Calculated properties

| Crystal | Space group | experiment | Functional | Result |
|---|---|---|---|---|
| Ag₃VO₄ | Pnma, orthorhombic | - | DFT (r2SCAN) | computed least direct gap 1.26 eV |
| Al₂O₂(CO₃) | P1̄, triclinic | - | r2SCAN+rVV10 | computed least direct gap 5.55 eV |
| MgNi₂O₄ | Imma, orthorhombic | - | r2SCAN+U | computed least direct gap 1.66 eV |
| Cs₄CuGaTe₄ | I222, orthorhombic | - | hybrid DFT (HSE06) | computed least direct gap 2.49 eV |
| CaMgO2 | R-3m | - | DFT (r2SCAN) | computed least direct gap 5.20 eV |
| Bi₇CoO₆(BO₃)₄ | P1, triclinic | - | hybrid DFT (HSE06) | computed least direct gap 2.62 eV |
| BaMnTaO₅ | P4/mmm, tetragonal | - | r2SCAN+U | computed least direct gap 1.65 eV |
| KSrGeNbO₆ | F4̄3m, cubic | - | hybrid DFT (HSE06) | computed least direct gap 4.53 eV |
| CdTe | Pnnm | CdTe (F-43m): band gap 1.44 eV (298 K), density 5.85 g/cm³ (polycrystal, hot-pressed); CdTe (phase not stated): band gap 1.44 eV (298 K, one of two polymorphs) | HSE06+D3 | computed least direct gap 1.63 eV; computed band gap with spin-orbit coupling 1.41 eV; density 6.17 g/cm³; energy above competing phases 40 meV/atom |
| ScTi₂O₅ | Cc, monoclinic | - | r2SCAN+U | computed least direct gap 0.76 eV |
| Na₃MoF₆ | P2₁/c, monoclinic | - | hybrid DFT (HSE06) | computed least direct gap 4.41 eV |
| Si₂S₅ | C2/c, monoclinic | - | r2SCAN+rVV10 | computed least direct gap 2.65 eV |